MoTe2 (space group P63/mmc) by r2SCAN meta-GGA → ε_elec from r2SCAN 17.25 [experiment: electronic permittivity 20.3 (2H, in the basal plane, infrared reflectivity)]
PbLaSbO6 (space group P312) by r2SCAN meta-GGA → ε_elec from r2SCAN 4.09
smirnite (Bi2O2(TeO3)) by r2SCAN meta-GGA → ε_elec from r2SCAN 5.16
MgGeO3 ilmenite by r2SCAN meta-GGA → ε_elec from r2SCAN 3.38
WMoSe4 (space group P-6m2) by r2SCAN meta-GGA → ε_elec from r2SCAN 10.67
GeCN2 (space group P2/c) by r2SCAN meta-GGA → ε_elec from r2SCAN 4.35
LiNO3 (space group R-3c) by r2SCAN meta-GGA → ε_elec from r2SCAN 2.60
ferroelectric LiTaO3 by r2SCAN meta-GGA → ε_elec from r2SCAN 4.63 [experiment: electronic permittivity 4.497 (single crystal, in the basal plane, 300 K, polarized infrared reflectivity)]
TlNi2S3 (space group R-3m) by r2SCAN meta-GGA → ε_elec from r2SCAN 16.84
SrIn2Se2 (space group R-3m) by r2SCAN meta-GGA → ε_elec from r2SCAN 10.80
La3PSe3 (space group Pm-3m) by r2SCAN meta-GGA → ε_elec from r2SCAN 8.18
Na5Sr4Nb7O24 (space group R3) by r2SCAN meta-GGA → ε_elec from r2SCAN 4.47
B3 BeTe by r2SCAN meta-GGA → ε_elec from r2SCAN 6.88 [experiment: electronic permittivity 7 (zinc blende, 298 K, infrared reflection)]
AlAsO3 (space group Pnma) by r2SCAN meta-GGA → ε_elec from r2SCAN 4.62
Rb2H2TeSe (space group Pmc21) by r2SCAN meta-GGA → ε_elec from r2SCAN 4.01
SnGeF4 (space group C2221) by r2SCAN meta-GGA → ε_elec from r2SCAN 3.19